Simulation summary

rhombohedral CdCs$_{2}$S$_{2}$O$_{6}$ (R-3m) was studied in DFT (PBEsol), where its heat of formation equals -1.60 eV/atom.
Pd6GeSi2 (P-6) was studied in rev-vdW-DF2 (remark: doubtful: it includes the strain energy of another functional's geometry), where its heat of formation equals -0.63 eV/atom.
Within MACE-MPA-0 (machine-learned potential), orthorhombic BiPb$_{2}$ScO$_{6}$ (Amm2) is found to have a heat of formation of -1.75 eV/atom.
triclinic LiH$_{4}$CoO$_{4}$ (P-1) was studied in rVV10, where its heat of formation equals -1.28 eV/atom.
rhombohedral Fe$_{2}$Zr$_{2}$AsI (R3m) was studied in DFT (PBE), where its heat of formation equals -0.32 eV/atom.
W2Nb3 (Fmmm) was studied in r2SCAN meta-GGA, where its heat of formation equals -0.02 eV/atom.
Measurements on Ga2Te3 (F-43m) find a formation enthalpy of -199 kJ/mol (298 K, calorimetry). Within PET-MAD-S 1.6 (machine-learned potential), Ga2Te3 (Cc) is found to have a heat of formation of -0.41 eV/atom.
Measurements on InSb (F-43m) find a formation enthalpy of -30.5 kJ/mol (298.15 K). Within DFT (PBE), InSb (P4/mmm) (started as Cmmm) (remark: doubtful: it includes the strain energy of another functional's geometry) is found to have a heat of formation of 0.10 eV/atom.
tetragonal SnIn$_{2}$Ni$_{2}$Sb (P-4m2) was studied in MACE-MPA-0 (machine-learned potential), where its heat of formation equals -0.15 eV/atom.
cubic ScYN$_{2}$ (Fd-3m) was studied in DFT (PBEsol), where its heat of formation equals -1.94 eV/atom.
Al3Ti3C4 (P3m1) was studied in DFT-LDA (remark: doubtful: it includes the strain energy of another functional's geometry), where its heat of formation equals -0.27 eV/atom.
Within r2SCAN+rVV10, orthorhombic CrTiO$_{2}$Br$_{2}$ (Pmm2) (remark: doubtful: it includes the strain energy of another functional's geometry) is found to have a heat of formation of -2.18 eV/atom.
orthorhombic SnTiS$_{4}$ (Cmmm) was studied in DFT (PBE), where its heat of formation equals -0.67 eV/atom.
Experimentally, InSe (phase not stated) has a formation enthalpy of -120 kJ/mol. Within rev-vdW-DF2, rock salt InSe (Fm-3m) is found to have a heat of formation of -0.47 eV/atom.
Within r2SCAN meta-GGA, tetragonal PtRuMn$_{6}$N$_{2}$ (P4/mmm) (remark: doubtful: it includes the strain energy of another functional's geometry) is found to have a heat of formation of -0.26 eV/atom.
Within r2SCAN meta-GGA, ThNi2H2 (P6/mmm) is found to have a heat of formation of -0.39 eV/atom.
Within r2SCAN meta-GGA, GeTiO3 (Amm2) is found to have a heat of formation of -2.36 eV/atom.
AuSbTe2 (R-3m) was studied in MACE-MPA-0 (machine-learned potential), where its heat of formation equals -0.09 eV/atom.
trigonal Sn$_{3}$N$_{4}$ (P31c) was studied in PET-OMat-S (machine-learned potential), where its heat of formation equals 0.25 eV/atom.
Within r2SCAN meta-GGA, LuCo3P2 (P6/mmm) (remark: doubtful: it includes the strain energy of another functional's geometry) is found to have a heat of formation of -0.74 eV/atom.
Within SevenNet-l3i5 (machine-learned potential), monoclinic CSi$_{3}$O$_{8}$ (C2/m) (remark: doubtful: it relaxed to a cell whose proportions differ from the given one's by over 8%) is found to have a heat of formation of -1.76 eV/atom.
Within r2SCAN meta-GGA, trigonal TaPbAsO$_{6}$ (P312) is found to have a heat of formation of -2.07 eV/atom.
orthorhombic WTiN$_{2}$ (Pmm2) was studied in DFT (PBE) (remark: doubtful: it includes the strain energy of another functional's geometry), where its heat of formation equals -1.00 eV/atom.
Within DFT (PBE), Mg6Ni16Ge7 (Fm-3m) is found to have a heat of formation of -0.38 eV/atom.
Within DFT (PBE), In3GaSe4 (I422) (remark: doubtful: it includes the strain energy of another functional's geometry) is found to have a heat of formation of -0.39 eV/atom.
rhombohedral TiZnLa$_{2}$O$_{6}$ (R-3) was studied in DFT-LDA, where its heat of formation equals -3.28 eV/atom.
orthorhombic TiHfSi$_{4}$ (Amm2) was studied in DFT (PBEsol), where its heat of formation equals -0.65 eV/atom.
Within DFT (PBEsol), Pb3C2Ge (P63mc) is found to have a heat of formation of 1.21 eV/atom.
Within r2SCAN meta-GGA, orthorhombic CaSrAsI (Pmm2) is found to have a heat of formation of -1.38 eV/atom.
Measurements on CuSe (α, P63/mmc) find a formation enthalpy of -39.5 kJ/mol (298.15 K, direct synthesis calorimetry). CuSe (P63/mmc) (started as NiAs type) was studied in PBE+D4 (remark: doubtful: it includes the strain energy of another functional's geometry), where its heat of formation equals -0.06 eV/atom.
Within SevenNet-0 (machine-learned potential), cubic ZnPtZr$_{6}$ (Pm-3) is found to have a heat of formation of -0.28 eV/atom.
monoclinic Ni$_{3}$PdSi$_{4}$ (Pm) was studied in PET-OMat-S (machine-learned potential), where its heat of formation equals -0.47 eV/atom.